First-principles data

| formula | space group | system | functional | remark | result |
|---|---|---|---|---|---|
| antiferrodistortive SrTiO3 | - | substitutional ruthenium impurity at the titanium site (Ru_Ti), charge +2, spin 1, about C1 symmetry, nucleus: O with 1 Ru at 1.87 Å, 1 Ti at 2.12 Å and 3 Sr at 2.71 to 2.81 Å, 1.87 Å from the atom with the most spin | DD-PBE0 on HSE06 geometries | some of the distortion may be the host's own | ¹⁷O Fermi contact term -2.55 MHz; uniaxial hyperfine constant b of the oxygen-17 nucleus (A∥ = a + 2b) -9.53 MHz; ∫(ρ↑ − ρ↓) dV over the atom's Voronoi cell 0.089 electrons |
| non-crystalline In–Ga–Zn oxide with [In]:[Ga]:[Zn] = 3:1:2 | - | O atom (bonded to 1 In and 2 Ga; 3.17 Å from the defect) at an O vacancy holding two H (charge +2; as one H on metal and a hydroxyl; the missing O was bonded to 1 In and 2 Zn; nearest metals Zn at 1.9 Å, Zn at 2.0 Å, In at 2.1 Å, In at 3.3 Å and Ga at 3.4 Å) | r2SCAN | such values missed their lab check; a learned potential made the glass | ¹⁷O quadrupolar coupling constant C_Q 5.19 MHz; η (EFG) 0.26 |
| MoC | P-6m2, no. 187 | bismuth diffusion by exchange with a vacancy, replacing molybdenum, with a molybdenum-site vacancy as its partner | r2SCAN | not checked against measurements; the host rearranges differently round the pair and the lone vacancy | impurity–vacancy binding energy (positive if attractive) 1.40 eV |
| a-InGaO (In:Ga = 1:2) | - | H atom (neighbours Ga at 1.54 Å (which has 3 O), Ga at 2.10 Å (5 O); nearest O at 2.41 and 2.42 Å) at an O vacancy with two H 3.5 and 4.1 Å away (charge 0; as two H on metals; the missing O was bonded to 1 In and 2 Ga; the metals nearest to the vacant site are Ga at 2.0 Å, In at 2.0 Å, Ga at 2.3 Å, In at 3.0 Å and In at 3.5 Å) | HSE06 on r2SCAN geometries | such values missed their lab check, which had only other elements; a learned potential made the glass | quadrupolar coupling C_Q(²H) 0.089 MHz; η (EFG) 0.17 |
| BI(CH3)2 + HI → BI2CH3 + CH4 (gas-phase protonolysis) | - | - | transition-state theory with Eckart tunneling on r2SCAN-D4//ωB97X-D3(BJ) | the same calculation in ωB97M-V missed its lab check on rates | base-10 logarithm of the limiting high-pressure rate constant k∞ in cm³ molecule⁻¹ s⁻¹ at 100 °C -25.2; base-10 logarithm of the limiting high-pressure rate constant k∞ in cm³ molecule⁻¹ s⁻¹ at 200 °C -22.8; base-10 logarithm of the limiting high-pressure rate constant k∞ in cm³ molecule⁻¹ s⁻¹ at 300 °C -21.2; base-10 logarithm of the limiting high-pressure rate constant k∞ in cm³ molecule⁻¹ s⁻¹ at 400 °C -20.0 |
| low-cristobalite SiO2(101) carrying 4.9 single (Q³) SiOH groups per 100 Å² | - | reaction O-AlMeCl* + H2O → O-AlMe(OH)* + HCl (co-reactant's ligand exchange; following O-H* + AlMe2Cl → O-AlMeCl* + CH4; the grafted Al is bonded to one O and one OH of the surface), cell area 1.63 nm² | transition-state theory on HSE06-D3(BJ)//r2SCAN+rVV10 with a ωB97M-V cluster correction | r2SCAN+rVV10 missed its lab check on barriers; a higher saddle may lie on the way | log10 of the reaction rate per free site (s⁻¹) from the gas phase at 1 Torr and 300 °C -1.0; log10 of the reaction rate per free site (s⁻¹) from the gas phase at 1 Torr and 400 °C -0.6; base-10 log of the elementary-step rate constant, in s⁻¹, from the adsorbed initial state at 100 °C -5.5; base-10 log of the elementary-step rate constant, in s⁻¹, from the adsorbed initial state at 200 °C -1.7; base-10 log of the elementary-step rate constant, in s⁻¹, from the adsorbed initial state at 300 °C 0.8; base-10 log of the elementary-step rate constant, in s⁻¹, from the adsorbed initial state at 400 °C 2.5 |
| a-InGaO (In:Ga = 1:5) | - | O atom (bonded to 1 In and 2 Ga; 3.17 Å from the defect) at interstitial H (charge +1; as a hydroxyl; nearest metals Ga at 2.3 Å, Ga at 2.5 Å, In at 2.8 Å, Ga at 2.8 Å and In at 3.3 Å) | LAK on r2SCAN geometries | such values missed their lab check; a learned potential made the glass; includes a lasting rearrangement of the glass | ¹⁷O quadrupolar coupling constant C_Q 5.77 MHz |
| m-HfO2 | - | substitutional erbium impurity at the hafnium site (Er_Hf), charge state -1, free-carrier scattering neglected, defect concentration 1 × 10²⁰ cm⁻³, directionally averaged | r2SCAN + T-matrix and Boltzmann transport | this method missed its lab check on dopants that give free carriers; the defect's scattering is probably a little low; the host's anharmonic force constants fit less well than usual | lattice thermal conductivity (LTC) at T = 200 K 20.5 W/(m K); lattice thermal conductivity (LTC) at T = 400 K 9.28 W/(m K); lattice thermal conductivity (LTC) at T = 600 K 6.22 W/(m K) |
| a Si vacancy with added H near the interface of SiO2 on 4H-SiC(11-20) | - | 2.3 Å into the 4H-SiC from interface 1 | HSE06 | one site in one model; the passivant doesn't stay bonded at the defect; the defect moves or rebonds away from this site; its rebonding leaves an atom further out short of a bond; its depth differs with its charge; this method missed its lab check | isotropic hyperfine constant a_iso for C-13 on the atom carrying the most spin, charge state +2 107.2 MHz |
| Ga interstitial near the amorphous Al2O3/amorphous InGaZn4O7 interface | - | 4.7 Å into the amorphous Al2O3 from interface 1, bonded to 5 O at charge +3, bonded to 1 Al + 2 O at charge +1 | HSE06 | one site in one model; one charge is only metastable; not converged with the cell's size; this method missed its lab check | ε(+3/+1) − E_VBM, a-Al2O3 2.98 eV; (+3/+1) charge transition level below the CBM of amorphous Al2O3 2.46 eV |
| Os | P63/mmc, no. 194 | free-standing 3.01 nm thick (11-20) film, thickness of 22 atomic planes | PBEsol + non-self-consistent spin-orbit coupling on rescaled r2SCAN geometries | functionals differ widely on its moments | N(EF) 0.824 states/(eV atom) |
| amorphous In-Zn oxide (In:Zn = 1:2) | - | Zn atom (bonded to 4 O; 3.96 Å from the defect) at an O vacancy holding one H (charge -1; as H on metal; the missing O was bonded to 2 In and 2 Zn; nearest metals Zn at 1.9 Å, In at 1.9 Å, Zn at 2.4 Å, In at 2.6 Å and Zn at 3.0 Å) | LAK on r2SCAN geometries | such values missed their lab check; a learned potential made the glass; it may ionize in a larger cell; metals trap two of the electrons, and in HSE06 such forms are almost never as stable as charge +1 | ⁶⁷Zn quadrupolar coupling constant C_Q 25.0 MHz |
| Al(CH3)3 adsorbed on Rh(111) precovered with 1.3 acac per nm² | - | 1.57 nm² cell, acac: acetylacetonate | RPBE//rev-vdW-DF2 | the same calculation in rev-vdW-DF2 missed its lab check on clean surfaces; the clean surface's cell may differ in width | shift in adsorption energy vs. the clean surface (positive if weaker) 0.26 eV |
| amorphous Ga-Zn oxide (Ga:Zn = 2:1) | - | O atom (bonded to 3 Ga; 3.11 Å from the defect) at an O vacancy holding one H (charge +1; as H on metal; the missing O was bonded to 2 Ga and 2 Zn; nearest metals Ga at 2.2 Å, Zn at 2.4 Å, Ga at 2.4 Å, Zn at 2.6 Å and Ga at 3.5 Å) | r2SCAN | not checked against measurements; a learned potential made the glass; without the cell's charged background, about 0.2 eV higher per unit of positive charge; with the core hole its sign may differ | O 1s binding energy shift in the initial-state approximation, relative to the O mean in the pristine film -0.41 eV; defect-induced initial-state shift in the O 1s binding energy of the same atom 0.11 eV |
| free-standing (11-20)-cut membrane of corundum-structured Ga2O3 (R-3c) comprising 10 cationic layers | - | clean slab, indexed to a 5.0 × 5.0 × 13.4 Å bulk cell | r2SCAN+rVV10 | not checked against measurements | CN_eff (cation layer 1 from the surface, two-face average) 4.3; CN_eff (cation layer 2 from the surface, two-face average) 5.4; CN_eff (cation layer 3 from the surface, two-face average) 5.7; CN_eff (cation layer 4 from the surface, two-face average) 5.7; CN_eff (cation layer 5 from the surface, two-face average) 5.7 |
| Pb single atom on defective free-standing 1H-WSe2 monolayer with a four-atom vacancy (1 W + 3 neighbouring Se) cut from the upper side | - | adsorption from the upper side, relaxed | r2SCAN+rVV10 | this method missed its lab check | z (mid-plane of the sheet = 0) 2.46 Å |
| gaseous ZnH(SiH3) | - | name: hydrido(silyl)zinc | binary-encounter-Bethe (BEB) theory on G0W0 levels//ωB97X-D3(BJ) | not checked against measurements | Maxwellian electron-impact ionization rate coefficient at Te = 2 eV 3e-16 m³/s; Maxwellian electron-impact ionization rate coefficient at Te = 3 eV 2.3e-15 m³/s; Maxwellian electron-impact ionization rate coefficient at Te = 5 eV 1.4e-14 m³/s; Maxwellian electron-impact ionization rate coefficient at Te = 10 eV 6.6e-14 m³/s |
| amorphous In-Ga-Zn oxide (In:Ga:Zn = 5:1:6) | - | O atom (of a hydroxyl; neighbours Zn at 2.01 Å (which has 4 O), In at 2.21 Å (6 O), In at 2.22 Å (6 O); H at 0.984 Å; 0.98 Å from the defect) at interstitial H (charge +1; as a hydroxyl; nearest metals Zn at 2.4 Å, Ga at 2.5 Å, In at 2.7 Å, In at 2.7 Å and In at 3.0 Å) | LAK on r2SCAN geometries | such values missed their lab check; a learned potential made the glass; includes a lasting rearrangement of the glass | ¹⁷O quadrupolar coupling constant C_Q -5.51 MHz; η (EFG) 0.08 |
| MoOCl3* → MoOCl2* + Cl* on Mo(110) precovered with 8.0 Cl/nm² | - | supercell area of 1.12 nm² | harmonic transition-state theory on rev-vdW-DF2 | this method missed its lab check on clean surfaces' barriers; the barrier may be too high, as the path starts above the reactants' lowest state; may be too fast, as any rise to the separated fragments isn't counted | common logarithm of the reaction probability per surface collision from the gas phase at 300 °C, layer blocking not included -6.8 |
| ordered Hf0.5Zr0.5O2 | Pc, no. 7 | yttrium–tungsten defect pair (Y_Zr–W_Hf), polar orthorhombic phase, Hf and Zr in alternate (001) planes, charge -1, spin 1, about C1 symmetry, nucleus: Hf with 7 O at 2.05 to 2.24 Å, 3.52 Å from the atom with the most spin | r2SCAN on HSE06 geometries | - | ∫(ρ↑ − ρ↓) dV over the atom's Voronoi cell 0.004 electrons |
| a-InGaO (In:Ga = 2:1) | - | Ga atom (with a share of the trapped electrons; neighbours O at 1.83, 1.86 and 1.91 Å; nearest metal In at 2.64 Å; 3.37 Å from the defect) at interstitial H (charge -1; as a hydroxyl; nearest metals In at 2.6 Å, In at 2.8 Å, In at 2.8 Å, In at 2.8 Å and Ga at 2.8 Å) | r2SCAN ΔSCF | not checked against measurements; a learned potential made the glass; metals trap two of the electrons, and in HSE06 such forms are almost never as stable as charge +1; includes a lasting rearrangement of the glass; without the cell's charged background, about 0.2 eV higher per unit of positive charge | core-electron binding energy shift ΔCEBE of Ga 2p from the Ga mean in the defect-free film -0.18 eV |
| 4-atom Re cluster on θ-TaN(0001) terminated by one monolayer of NH in the next N positions | - | unreacted with the surface | PBEsol | the same calculation in r2SCAN+rVV10 missed its lab check; a lower flat form between the capping groups may have been missed; rests on an intact structure that is metastable against reacting with the surface; an idealized termination | heaped or upright form energy, taken relative to the flat-lying form -4.61 eV |
| bare Ru(0001) | - | band of the antisymmetric deformation of CH3 bonded to Al (2 modes per cell) at the reacting site after the step AlMe2(OiPr) → AlMe(OiPr)* + Me*, 1.0 nm² cell | r2SCAN+rVV10 | such values missed their lab check in r2SCAN+rVV10; the product may have lower forms | intensity-weighted harmonic frequency ΣI_iω_i/ΣI_i 1428 1/cm; harmonic band position after H → D exchange 1032 1/cm |
| monoclinic ZrO2 | P21/c | Ru on Zr's site, charge -1, spin 1/2, about C1 symmetry, nucleus: Zr with 7 O at 2.05 to 2.27 Å, 3.17 Å from the atom with the most spin | r2SCAN on HSE06 geometries | hardly checked against measurements for such a metal; the isotropic part lacks core polarization; in a test radical the isotropic part was over 25% off the all-electron value | ⁹¹Zr anisotropic hyperfine coupling constant b (A∥ = a + 2b) -0.75 MHz |
| cubic ZnS | - | interstitial molybdenum (Mo_i) | r2SCAN | the spin is unsure; a lower state may be missing | number of unpaired spins in charge state +3 3; number of unpaired spins in charge state +2 2; number of unpaired spins in charge state +1 1; number of unpaired spins in charge state 0 0.0; Mo local moment for q = +3 (PAW sphere) 2.33 μB; Mo local moment for q = +2 (PAW sphere) 1.56 μB |
| AlN(0001), with three F for every four top Al atoms | - | surface F atom (bonded to Al, and to Ti of the adsorbate; 0.2 Å below the adsorbate-free surface's top heavy atom; one of 2 alike) beside intact adsorbed TiCl4, coverage 1.00 per nm² | r2SCAN ΔSCF on r2SCAN+rVV10 geometries | its lab check passed, but had no case like this; the slab has an unscreened polarization field; the slab's own field lowers the top's lines by roughly 0.55 eV against the substrate's; a bond of the surface opens | F 1s core-level binding energy (CLBE, from the surface's pre-adsorption vacuum level, aligned to one measured peak) 692.25 eV |
| the aqueous cleavage of the Ge-H bond of GeH3-H by water (helped by NH3) | - | 3 further explicit waters, etchant at 1 mol/L, direct path with no adduct | r2SCAN-D4/SMD//B3LYP-D4 | this method missed its lab check; the change with temperature is unreliable; ωB97M-V's barriers for Ge and SiGe are far above those from measured etch rates | decadic logarithm of the Eyring–Polanyi rate per bond in s⁻¹ at 80 °C with etchant at 1 mol dm⁻³ -7.2 |
| amorphous In-Ga oxide (In:Ga = 1:1) | - | 108 O atoms, defect-free, quenched sample 7 | r2SCAN | not checked against measurements; a learned potential made the glass | initial-state contribution to the oxygen 1s binding-energy shift, averaged over the 29 sites bonded to 1 indium and 2 gallium atoms and referenced to the average of all oxygen sites 0.06 eV |
| breakdown of CH2C(C)C(C)CH2 already adsorbed on Al/Ru-terminated RuAl(110) into CH2C(C)CC* and CH2* | - | - | rev-vdW-DF2 | not checked against measurements | reaction energy with each species adsorbed separately 0.47 eV |
| polar orthorhombic (Pca21) HfO2 with Al on 12.5% of the cation sites and W on 6.25% of the cation sites | - | zero stress, single Hf26Al4W2O64 SQS, homogeneous polarization switching via the tetragonal phase | LDA | not checked against measurements; probably an upper bound; the tetragonal structure is distorted | polarization reversal barrier 29.3 meV per formula unit |
| zinc-blende GaP | - | hydrogen–oxygen defect pair (H_i–O_P), charge +1, spin 1/2, about Cs symmetry, nucleus: P with 4 Ga at 2.34 to 2.36 Å, 2.34 Å from the atom with the most spin | DD-PBE0 on HSE06 geometries | this charge is never the stable one; the isotropic part lacks core polarization | ³¹P isotropic hyperfine interaction a_iso 37.8 MHz; b(³¹P) (A∥ = a + 2b) 12.8 MHz |
| hydrogen-passivated silicon (001) 2×1 surface having SB steps with rebonded edge atoms | - | reaction Ge2H6(g) + H* → GeH3* + GeH4(g) (exchange with a surface group; the molecule's Ge atom gives one of its own H atoms to the leaving group, and takes the surface's) at a surface Si atom that is rebonded to a step, 4.73 nm² supercell | transition-state theory on HSE06-D3(BJ)//r2SCAN+rVV10 | not checked against measurements | log10 of the reaction rate per free site in s⁻¹ from the gas at 1 Torr and 400 °C -4.9; log10 of the reaction rate per free site in s⁻¹ from the gas at 1 Torr and 600 °C -3.0; log10 of the reaction rate per free site in s⁻¹ from the gas at 1 Torr and 800 °C -1.7; log10 of the reaction rate per free site in s⁻¹ from the gas at 1 Torr and 1000 °C -0.7; log10[k(400 °C)/s⁻¹], starting from the adsorbed state 1.9; log10[k(600 °C)/s⁻¹], starting from the adsorbed state 4.5 |